Simulation summary

## AgLaOSe in P4/nmm, tetragonal, neutral lanthanum self-interstitial, 32 atoms/cell
r2SCAN results
remark: doubtful: a label or description may not fit the structure that was computed
largest displacement magnitude among host-lattice atoms: 0.978 Å

## Al₂GaP₂As in Cm, monoclinic, neutral gallium self-interstitial, 36 atoms/cell
r2SCAN results
largest displacement magnitude among host-lattice atoms: 0.270 Å

## Ge₆SiC in P1, triclinic, neutral germanium vacancy (site 1 of 6), 32 atoms/cell
PBEsol results
largest displacement magnitude among host-lattice atoms: 0.477 Å

## Zr₂O in P3̄1m, trigonal, neutral interstitial hydrogen atom, 27 atoms/cell
r2SCAN results
largest displacement magnitude among host-lattice atoms: 0.008 Å

## Hf₂PbSrO₆ in Imm2, orthorhombic, neutral oxygen vacancy (site 1 of 3), 30 atoms/cell
HSE06 results
largest displacement magnitude among host-lattice atoms: 0.377 Å

## Ge₇S₃SeTe₃ in P1, triclinic, neutral sulfur self-interstitial, 70 atoms/cell
PBEsol results
largest displacement magnitude among host-lattice atoms: 1.002 Å

## TaNbC2 in P31m, neutral Nb interstitial, 36-atom cell
r2SCAN results
largest displacement magnitude among host-lattice atoms: 1.383 Å

## Hg4ZnSeTe4 in I-4, neutral Te interstitial, 30-atom cell
r2SCAN results
largest displacement magnitude among host-lattice atoms: 1.670 Å

## Ga₃BN₂P₂ in P3m1, trigonal, neutral boron vacancy, 32 atoms/cell
r2SCAN results
largest displacement magnitude among host-lattice atoms: 0.212 Å

## Ir₅CrMo₂ in Amm2, orthorhombic, neutral interstitial carbon atom, 32 atoms/cell
r2SCAN results
largest displacement magnitude among host-lattice atoms: 0.162 Å

## BiOsBaO₆ in P312, trigonal, neutral interstitial copper atom, 27 atoms/cell
r2SCAN results
largest displacement magnitude among host-lattice atoms: 0.162 Å

## CdZnGeO4 in Cmcm, neutral O vacancy (4-fold site), 28-atom cell
r2SCAN results
largest displacement magnitude among host-lattice atoms: 0.440 Å

## molybdenum monoarsenide in P3m1, trigonal, neutral molybdenum self-interstitial, 36 atoms/cell
r2SCAN results
largest displacement magnitude among host-lattice atoms: 0.313 Å

## Ag4Zn2Al in Cmmm, neutral Ag interstitial, 28-atom cell
PBEsol results
remark: doubtful: the cells may differ in a second way, such as a distortion that only some of them made, so their differences needn't come from the stated change
largest displacement magnitude among host-lattice atoms: 2.250 Å

## AgRuLa₂C in P4/mmm, tetragonal, neutral lanthanum self-interstitial, 30 atoms/cell
r2SCAN results
largest displacement magnitude among host-lattice atoms: 0.825 Å

## AuTa₄C₂P in P6̄m2, hexagonal, neutral gold vacancy, 32 atoms/cell
r2SCAN results
largest displacement magnitude among host-lattice atoms: 0.059 Å